First-principles data

dissociation of adsorbed HCOOH to adsorbed HCO and OH on the Mo(110) surface with (CH3)3CN preadsorbed at a coverage of 2.9 nm⁻², 1.75 nm² cell / harmonic transition-state theory on r2SCAN+rVV10//rev-vdW-DF2 (remark: the same calculation in rev-vdW-DF2 missed its lab check on clean surfaces' barriers; any barrier to entering the layer is left out) / log10 of the reactive sticking coefficient at 300 °C, neglecting site blocking by the layer 0.0